DFT results

DFT-r2SCAN run on orthorhombic Au3AgTa6 in No. 38 finished: mean distance from Ag to its 14 nearest neighbours = 3.026 Å